Computed values

Crystal; Symmetry; Case; Method; Result
ordered In0.875Al0.125P; F-43m, cubic; V(P) center, site 16e at 0.88 0.88 0.88; DD-RSH-CAM; "charge-state transition level (3+/+) referenced to the VBM 0.10 eV; charge-state transition level (3+/+) under the CBM 1.65 eV; charge-state transition level (+/0) referenced to the VBM 1.20 eV; charge-state transition level (+/0) under the CBM 0.55 eV; charge-state transition level (0/-) referenced to the VBM 1.24 eV; charge-state transition level (0/-) under the CBM 0.50 eV"
CaGa3LaS7; P2_1, monoclinic; Si(Ga) center, site 2a at 0.45 0.5 0.9, in the growth that favours it most; r2SCAN with HSE06 band edges; ΔHf (EF = E_VBM + Eg/2) 0.14 eV
ordered CdTe0.75S0.25; Pmn2_1, orthorhombic; F(Te) center, site 2a at 0 0.16 0.62; HSE06; "charge-state transition level (+/-) referenced to the VBM 1.46 eV; charge-state transition level (+/-) under the CBM 0.18 eV"
CrCoSi; Pnma; (100) surface, ending in Cr over Co, from the bulk band edges; r2SCAN; ionisation energy 4.0 eV
BaZnMo2O8; P-3m1; (10-12) surface, ending in half a plane of O over half a plane of O and MoO2, from the bulk band edges; r2SCAN; EA 3.2 eV
NpS2Cl2; C2/m; -; r2SCAN+rVV10; E_f -1.7 eV per atom
Ag5AuY6; Cmmm, orthorhombic; (010) surface plane, top layer Ag, then Y2Ag; r2SCAN; outward relaxation of surface Ag atoms relative to the slab center -0.22 angstrom
β-N4Si3; -; O(N)–Hf(Si) complex; HSE06; binding energy Eb for Hf(Si) (q = 0) + O(N) (q = +1) → (Hf(Si)–O(N)) (q = +1) (positive means attraction) 0.71 eV